DFT results

Q: What does r2SCAN+SOC give for RhIn2 [Fm-3m]?
A: The density of states within about 0.2 eV of the Fermi energy is 0.495 states/eV per atom and the average v_F is 8.744 10⁵ m/s.

Task: estimate the PBEsol result for Pt-site Si in CuAu-type NiPt (1 in 16).
Answer: unit-cell parameter a 2.666 Å, unit cell dimension c 3.577 Å, average of the 12 shortest interatomic distances from the doping site 2.568 Å and relative change in volume per atom -1.040 %

Task: estimate the mBEEF result for Br substituting for S (next to 2 Sn and 1 Ti) in ZrTiSn2S8 [P2/m] (1 in 16).
Answer: density of states within about 0.4 eV of the Fermi energy 0.151 states/eV per atom

Task: estimate the optPBE-vdW result for HfZr19Ga12O4 [#38].
Answer: density of states within about 0.4 eV of the Fermi energy 0.623 states/eV per atom

Task: estimate the r2SCAN result for the neutral O vacancy (next to 1 Ca, 1 Mn and 1 W) in Ca2MnWO6 [#14] (40-atom cell) (remark: not the ground state).
Answer: largest on-site spin moment 4.282 μB

Q: What does PBEsol give for Pd-site Au in Ba4PdAg3 [#25] (1 in 4)?
A: The ΔE_sub is -0.38 eV.

Q: What does r2SCAN give for a neutral Cs self-interstitial in CsTe2O6 [#227] (36-atom cell)?
A: The maximum host-atom displacement Δr_max is 0.887 Å.

Task: estimate the HSE06 result for the (100) surface of Sr3GeO [Pnma] (10.6 Å film).
Answer: electron affinity 1.65 eV

Q: What does HSE06 give for Pb3Se2Te [#10]?
A: The minimum interatomic distance is 3.061 Å.

Task: estimate the r2SCAN result for Cu-site Ni in YbPdCu4 [#216] (1 in 16).
Answer: ΔE_sub 0.04 eV

Task: estimate the LDA result for a neutral Te antisite on the Pt site (next to 3 S and 3 Se) in Pt3S2Se2Te2 [#156] (36-atom cell).
Answer: density of states within about 0.4 eV of the Fermi energy 0.326 states/eV per atom

Task: estimate the PBEsol result for the (1 0 0) face of LiAg3Cl4 [#121] (8.7 Å film).
Answer: electron affinity 5.12 eV

Q: What does r2SCAN give for Ba2Fe3CuGa10 [#8]?
A: The magnetic moment is 0.37 Bohr magnetons per atom.

Task: estimate the MS-PBEl result for Li2TlAsSeS3 [Cm].
Answer: hole effective mass m_h* harmonically averaged over directions 0.525 m0 and mixing enthalpy with respect to I-42m Li2TlAsS4 and I-42m Li2TlAsSe4 0.905 meV per atom

Task: estimate the LMBJ result for In-site Au in wolframite InTaO4 (1 in 4).
Answer: theoretical max. energy gap near E_F 2.633 eV and theoretical highest occupied to lowest unoccupied eigenvalue gap 0.728 eV

Task: estimate the rev-vdW-DF2 result for Mg4IrPtAl2 [#187] (remark: doubtful: it includes the strain energy of another functional's geometry).
Answer: enthalpy of formation -0.57 eV atom⁻¹

Q: What does BEEF-vdW give for the (11-20) face of CaIrGaAl [#160] (17.1 Å film)?
A: The density of states within about 0.2 eV of the Fermi energy is 0.543 states/eV per atom.

Task: estimate the r2SCAN+rVV10 result for a neutral Ni antisite on the Ga site in Fe6NiGaN2 [#225] (40-atom cell).
Answer: density of states within about 0.4 eV of the Fermi energy 0.762 states/eV per atom, spin polarization near E_F -71.48 %, total spin magnetic moment of the cell 63.92 μB and largest on-site spin moment 2.554 μB

Q: What does SevenNet-l3i5 (machine-learned potential) give for the (1 0 0) face of InBi3Te4 [#139] (16.0 Å film)?
A: The surface formation energy is 0.11 J m⁻².

Q: What does r2SCAN give for VAs4 [#15]?
A: The mean separation ⟨d⟩ between vanadium and its 6 closest neighbors is 2.486 Å.

Q: What does PBEsol give for Ni9PbGe2 [#164] (remark: doubtful: the average over energy may be far from the value at the Fermi level itself, and can even change the other way)?
A: The density of states within about 0.4 eV of the Fermi energy is 0.776 states/eV per atom.

Q: What does WC give for the (1 0 0) face of LuAgTe2 [#113] (13.7 Å film)?
A: The theoretical smallest direct gap is 0.894 eV.

Task: estimate the HSEsol result for Sc2SbS [#160].
Answer: density of states within about 0.2 eV of the Fermi energy 0.459 states/eV per atom and average v_F 4.246 10⁵ m/s

Task: estimate the r2SCAN+SOC result for the neutral Sb vacancy (site 1 of 2) in ordered GaAs0.25Sb0.75 [#115] (32-atom cell, from the pure elements) (remark: doubtful: it includes the strain energy of another functional's geometry).
Answer: defect formation energy 3.21 eV